## fcc-Cu(110) + 1 Ta adatom/cell, 108 Å² surface cell
r²SCAN + Boltzmann transport results
remark: this method missed its lab check
diffuse scattering fraction 1 - p (0 for specular scattering): 0.636
surface-scattering contribution to the resistivity–thickness product per surface, thick-film limit, averaged over current directions: 8.37 μΩ cm nm
one surface's contribution to (ρ − ρ<sub>0</sub>)d in a thick film with current along [1-10]: 8.26 μΩ cm nm
one surface's contribution to (ρ − ρ<sub>0</sub>)d in a thick film with current along [001]: 8.48 μΩ cm nm
σ<sub>diff</sub> per defect: 57.2 Å²
ρt (defective) − ρt (clean), scaled to an areal defect density of 1 nm⁻²: 7.52 μΩ cm nm

## L12 Al3Li(111) roughened by a half-monolayer strip of its own atoms between two straight steps, steps about 14.7 Å apart, 166 Å² surface cell
LAK + Boltzmann transport results
remark: the same calculation in r2SCAN missed its lab check on pure metals
diffuse scattering fraction 1 - p (0 for specular scattering): 0.765
surface-scattering contribution to the resistivity–thickness product per surface, thick-film limit, averaged over current directions: 11.28 μΩ cm nm
per-surface coefficient of the 1/thickness term in thick-film resistivity along [10-1], parallel to the step edges: 10.59 μΩ cm nm
surface-induced resistivity increment times thickness, Δρ<sub>s</sub>·d, per surface (thick film, transport along [1-21], perpendicular to the steps): 11.96 μΩ cm nm

## fcc Rh(111) with one surface Rh vacancy per cell, 100 Å² surface cell
PBEsol + Boltzmann transport results
remark: the same calculation in r2SCAN missed its lab check
diffuse scattering fraction 1 - p (0 for specular scattering): 0.779
thickness-normalized surface resistivity contribution, Δρ·t per surface, thick film: 4.07 μΩ cm nm
σ<sub>diff</sub> per defect: 15.7 Å²
ρt (defective) − ρt (clean), scaled to an areal defect density of 1 nm⁻²: 0.82 μΩ cm nm

## CsCl-type RhAl(110) + 1 adsorbed Ti atom per cell, 100 Å² surface cell
PBEsol + Boltzmann transport results
remark: the same calculation in r2SCAN missed its lab check on pure metals; a wider cell would probably scatter more
diffuse scattering fraction 1 - p (0 for specular scattering): 0.344
surface-scattering contribution to the resistivity–thickness product per surface, thick-film limit, averaged over current directions: 9.53 μΩ cm nm
one surface's contribution to (ρ − ρ<sub>0</sub>)d in a thick film with current along [001]: 13.21 μΩ cm nm
one surface's contribution to (ρ − ρ<sub>0</sub>)d in a thick film with current along [1-10]: 5.88 μΩ cm nm
σ<sub>diff</sub> per defect: 24.3 Å²
ρt (defective) − ρt (clean), scaled to an areal defect density of 1 nm⁻²: 6.74 μΩ cm nm

## CsCl-type NiAl(110) with one adsorbed H atom per cell, 93 Å² surface cell
PBEsol + Boltzmann transport results
remark: the same calculation in r2SCAN missed its lab check on pure metals
diffuse scattering fraction 1 - p (0 for specular scattering): 0.295
surface-scattering contribution to the resistivity–thickness product per surface, thick-film limit, averaged over current directions: 4.07 μΩ cm nm
one surface's contribution to (ρ − ρ<sub>0</sub>)d in a thick film with current along [001]: 3.56 μΩ cm nm
one surface's contribution to (ρ − ρ<sub>0</sub>)d in a thick film with current along [1-10]: 4.56 μΩ cm nm
σ<sub>diff</sub> per defect: 9.6 Å²
ρt (defective) − ρt (clean), scaled to an areal defect density of 1 nm⁻²: 1.32 μΩ cm nm

## D513 Cu2Al3(11-20) with one adsorbed C atom per cell, 142 Å² surface cell
PBEsol + Boltzmann transport results
remark: the same calculation in r2SCAN missed its lab check on pure metals; a wider cell would probably scatter more
diffuse scattering fraction 1 - p (0 for specular scattering): 0.645
surface-scattering contribution to the resistivity–thickness product per surface, thick-film limit, averaged over current directions: 17.35 μΩ cm nm
one surface's contribution to (ρ − ρ<sub>0</sub>)d in a thick film with current along [0001]: 20.45 μΩ cm nm
one surface's contribution to (ρ − ρ<sub>0</sub>)d in a thick film with current along [1-100]: 14.24 μΩ cm nm
σ<sub>diff</sub> per defect: 52.3 Å²
ρt (defective) − ρt (clean), scaled to an areal defect density of 1 nm⁻²: 14.08 μΩ cm nm

## F-covered hcp Ru(11-20), coverage of one F atom per surface cell, 80 Å² surface cell
r²SCAN + Boltzmann transport results
remark: this method missed its lab check
diffuse scattering fraction 1 - p (0 for specular scattering): 0.720
surface-scattering contribution to the resistivity–thickness product per surface, thick-film limit, averaged over current directions: 5.54 μΩ cm nm
one surface's contribution to (ρ − ρ<sub>0</sub>)d in a thick film with current along [0001]: 2.94 μΩ cm nm
one surface's contribution to (ρ − ρ<sub>0</sub>)d in a thick film with current along [1-100]: 8.14 μΩ cm nm
σ<sub>diff</sub> per defect: 7.3 Å²
ρt (defective) − ρt (clean), scaled to an areal defect density of 1 nm⁻²: 0.56 μΩ cm nm

## CsCl-type RuAl(110) roughened by 0.75 monolayer of its own atoms on random lattice sites, mean of 2 samples, 101 Å² surface cell
LAK + Boltzmann transport results
remark: the same calculation in r2SCAN missed its lab check on pure metals
diffuse scattering fraction 1 - p (0 for specular scattering): 0.819
surface-scattering contribution to the resistivity–thickness product per surface, thick-film limit, averaged over current directions: 8.97 μΩ cm nm
one surface's contribution to (ρ − ρ<sub>0</sub>)d in a thick film with current along [001]: 5.07 μΩ cm nm
one surface's contribution to (ρ − ρ<sub>0</sub>)d in a thick film with current along [1-10]: 12.88 μΩ cm nm

## Pnma Rh2Si(010) with one adsorbed O atom per cell, 80 Å² surface cell
LAK + Boltzmann transport results
remark: the same calculation in r2SCAN missed its lab check on pure metals; a wider cell would probably scatter more
diffuse scattering fraction 1 - p (0 for specular scattering): 0.705
surface-scattering contribution to the resistivity–thickness product per surface, thick-film limit, averaged over current directions: 16.90 μΩ cm nm
one surface's contribution to (ρ − ρ<sub>0</sub>)d in a thick film with current along [100]: 22.94 μΩ cm nm
one surface's contribution to (ρ − ρ<sub>0</sub>)d in a thick film with current along [001]: 10.85 μΩ cm nm
σ<sub>diff</sub> per defect: 19.7 Å²
ρt (defective) − ρt (clean), scaled to an areal defect density of 1 nm⁻²: 4.73 μΩ cm nm

## Pd/Si-terminated Fe2P-type Pd2Si(0001) with one adsorbed C atom per cell, cut with its top layer 1.75 Å above the next (Pd/Si) layer, termination variant 1, 145 Å² surface cell
LAK + Boltzmann transport results
remark: the same calculation in r2SCAN missed its lab check on pure metals
diffuse scattering fraction 1 - p (0 for specular scattering): 0.593
thickness-normalized surface resistivity contribution, Δρ·t per surface, thick film: 28.53 μΩ cm nm
σ<sub>diff</sub> per defect: 77.6 Å²
ρt (defective) − ρt (clean), scaled to an areal defect density of 1 nm⁻²: 37.31 μΩ cm nm

## Al-terminated θ-CuAl2(110) under a thin melt-quenched SiC layer, layer of 44 atoms per nm², mean of 2 samples, cut with its top layer 1.35 Å above the next (Al) layer, termination variant 1, 163 Å² surface cell
PBEsol + Boltzmann transport results
remark: the same calculation in r2SCAN missed its lab check on pure metals; a learned potential made the layer
diffuse scattering fraction 1 - p (0 for specular scattering): 0.879
surface-scattering contribution to the resistivity–thickness product per surface, thick-film limit, averaged over current directions: 10.98 μΩ cm nm
one surface's contribution to (ρ − ρ<sub>0</sub>)d in a thick film with current along [001]: 9.74 μΩ cm nm
one surface's contribution to (ρ − ρ<sub>0</sub>)d in a thick film with current along [1-10]: 12.22 μΩ cm nm

## (110)-oriented θ-CuAl<sub>2</sub> surface ending in a layer of Al and bearing a single Si adatom in each cell, cut with its top layer 1.35 Å above the next (Al) layer, termination variant 1, 163 Å² surface cell
LAK + Boltzmann transport results
remark: the same calculation in r2SCAN missed its lab check on pure metals
diffuse scattering fraction 1 - p (0 for specular scattering): 0.578
surface-scattering contribution to the resistivity–thickness product per surface, thick-film limit, averaged over current directions: 7.77 μΩ cm nm
one surface's contribution to (ρ − ρ<sub>0</sub>)d in a thick film with current along [001]: 7.21 μΩ cm nm
one surface's contribution to (ρ − ρ<sub>0</sub>)d in a thick film with current along [1-10]: 8.34 μΩ cm nm
σ<sub>diff</sub> per defect: 30.6 Å²
ρt (defective) − ρt (clean), scaled to an areal defect density of 1 nm⁻²: 4.11 μΩ cm nm